Calculated properties

compound & system & method & remark & result \\
\hline
a free-standing (101) film of 8 cation layers cut from polar orthorhombic (Pca21) ZrO2 & polar axis c, with 3 × (O added as a peroxide) on each face per 37 Å² cell & LDA on r²SCAN+rVV10 geometries & not checked against measurements & energy of the crystal that it was cut from relative to the bulk monoclinic (P21/c) phase 40.1 meV per cation; vacuum level at the polarization's positive face minus that at its negative face -1.82 eV \\
a free-standing (011) film of 8 cation layers cut from polar orthorhombic (Pca21) Hf0.5Zr0.5O2 & polar axis c, Hf and Zr in alternate planes, with 2 H2O taken up on each face per 37 Å² cell & r²SCAN+rVV10 & not checked against measurements & energy of the crystal that it was cut from relative to the bulk monoclinic (P21/c) phase 38.7 meV per cation \\
a free-standing (111) film of 8 cation layers cut from cubic P-43m HfO2 & bare, held to its symmetry & LDA on r²SCAN+rVV10 geometries & not checked against measurements & energy of the crystal that it was cut from relative to the bulk monoclinic (P21/c) phase 127.7 meV per cation \\